1. a Si dangling bond (backed by three Si) near the interface of SiO2 on Si(001), 0.7 Å into the Si from interface 2, total charge 0, reaction: Si-H → bare Si + H on a nearby anion: HISS (remark: one path at one site in one model; the same calculation in HSE06 missed its lab check) forward barrier 2.63 eV, reverse barrier 0.11 eV, reaction energy (final less initial state) 2.52 eV
2. C dangling bond (backed by three Si, a C adatom over a second-layer C) near the interface of nitrided SiO2 on the polar faces of 4H-SiC, 0.5 Å into the amorphous SiO2 from interface 1, the Si face, (0001), of 4H-SiC against nitrided SiO2, total charge +1, reaction: C-H + H in a bond of the channel → bare C + H2: DFT-r2SCAN (remark: one path at one site in one model; the bonds that change differ from those named; an end point may not be fully relaxed; more than one step, with one saddle converged; the same calculation in HSE06 missed its lab check) forward barrier 1.23 eV
3. an O vacancy near the interface of amorphous SiO2 on amorphous InGaZnO4, 2.2 Å into the amorphous InGaZnO4 from interface 1, total charge +1, reaction: H in the O vacancy → the vacancy + H on a nearby anion: DFT-r2SCAN (remark: one path at one site in one model; may include a change elsewhere in the stack; not checked against measurements) forward barrier 1.48 eV